[DFT (PBEsol)] Cl-covered Si(001)-2×1, band of the symmetric Si-Cl stretch of Cl bonded to Si (mixed with the Si-Si stretch of Si bonded to three Cl and Si; motion of the slab's own bonds; one mode per cell) at the reacting site after the step SiCl2(g) + Cl* → SiCl3* (at a surface Si atom), 2.4 nm² cell (remark: not checked against measurements; the product may have lower forms; less sure, as it couples to atoms that were held): infrared intensity per cell for polarization perpendicular to the surface = 2.5 km/mol
[DFT (PBEsol)] hydroxylated (101) face of α-cristobalite SiO2 with 4.9 OH nm⁻² present as single silanols, band of the Si-O stretch of OH bonded to Si (mixed with the motion of the slab's own bonds; 2 modes per cell) at the reacting site after the step O-H* + Si(nPr)Cl3 → O-SiCl3* + C3H8, in-plane cell area of 1.6 nm² (remark: not checked against measurements; the product may have lower forms): infrared intensity per cell for polarization perpendicular to the surface = 25 km/mol
[DFT (PBEsol)] hydroxylated (0001) surface of α-Al2O3 at a bridging OH coverage of 15.3 nm⁻², band of the bend of OH bonded to two Al and Ti (mixed with the bend of OH bonded to two Al; the 3rd highest in wavenumber of 4 such; one mode per cell) at the reacting site after the step O-SiMe3* + TiCl4 → O-TiCl3* + SiMe3Cl (earlier: SiMe3(NMe2) binds at O-H and loses NMe2 as HNMe2), in-plane cell area of 1.4 nm² (remark: not checked against measurements; the product may have lower forms; rough, from few k-points): IR intensity per cell summed over both in-plane directions = 180 km/mol
[r²SCAN+rVV10] uncovered (111) face of iridium, band of the symmetric Ir-Si stretch of SiH2 bonded to three Ir (mixed with the rock of SiH2 bonded to three Ir; bend of IrH bonded to 9 Ir and Si; one mode per cell) at the reacting site before the step SiH3* → SiH2* + H* (earlier: SiH4 dissociates at its bond to H), in-plane cell area of 1.0 nm² (remark: not checked against measurements; one H had left the Si atom beforehand, which the equation doesn't show): infrared intensity per cell for polarization perpendicular to the surface = 0.2 km/mol
[DFT (PBEsol)] a-InGaZnO4 terminated by OH at an areal density of 6.9 nm⁻², band of the bend of OH bonded to Ga and In (the 2nd highest in wavenumber of 3 such; one mode per cell) at the reacting site after the step O-H* + O-AlCl2* → (O)2AlCl* + HCl (earlier: AlCl3 monomer binds at O-H and loses Cl as HCl), in-plane cell area of 1.2 nm² (remark: not checked against measurements; one small patch, and a learned potential made the glass; other bonds also changed, which the equation doesn't show; the product may have lower forms; rough, from few k-points): IR intensity per cell summed over both in-plane directions = 27 km/mol
[DFT (PBEsol)] hydroxylated monoclinic HfO2(-111) with terminal and bridging OH densities of 2.3 and 2.3 nm⁻² respectively, band of the bend of OH bonded to two Hf (the 3rd highest in wavenumber of 5 such; 2 modes per cell) at the reacting site before the step O-H* + RuCp2 → O-Ru(C5H5)* + CpH, in-plane cell area of 1.3 nm² (remark: not checked against measurements; rough, from few k-points): IR intensity per cell summed over both in-plane directions = 320 km/mol
[rev-vdW-DF2] bare Ru(0001), band of the symmetric N-C stretch of CH3 bonded to N (4 modes per cell) at the reacting site after the step Ti(NMe2)4 → Ti(NMe2)3* + NMe2*, 1.0 nm² cell (remark: not checked against measurements; the product may have lower forms): infrared intensity per cell for polarization perpendicular to the surface = 43 km/mol
[DFT (PBEsol)] uncovered (111) face of copper, band of the symmetric Cu-C stretch of C bonded to three Cu and O (mixed with the motion of the slab's own bonds; skeletal bend at Cu bonded to C and 9 Cu; one mode per cell) at the reacting site after the step Mo(CO)6 → Mo(CO)5* + CO*, in-plane cell area of 0.9 nm² (remark: not checked against measurements; the product may have lower forms): infrared intensity per cell for polarization perpendicular to the surface = 0.1 km/mol
[DFT (PBEsol)] uncovered (111) face of rhodium, band of the antisymmetric deformation of CH3 bonded to C (the higher in wavenumber of 2 such; 3 modes per cell) at the reacting site after the step ZnEt2 → ZnEt* + Et*, in-plane cell area of 1.0 nm² (remark: not checked against measurements; the product may have lower forms): infrared intensity per cell for polarization perpendicular to the surface = 1.4 km/mol
[DFT (PBEsol)] β-Si3N4(0001) with 6.0 NH2 and 6.0 NH per nm², band of the N-H stretch of weakly hydrogen-bonded NH bonded to two Si (3 modes per cell) at the reacting site before the step N-H* + HfI4 → N-HfI3* + HI, 1.5 nm² cell (remark: not checked against measurements; rough, from few k-points): IR intensity per cell summed over both in-plane directions = 1300 km/mol
[r²SCAN+rVV10] clean germanium (100) surface with p(2×2) dimer buckling, band of the symmetric Si-C stretch of CH3 bonded to Si (one mode per cell) at the reacting site after the step SiMe3(NMe2) → SiMe3* + NMe2*, in-plane cell area of 1.3 nm² (remark: not checked against measurements; the product may have lower forms): infrared intensity per cell for polarization perpendicular to the surface = 4.9 km/mol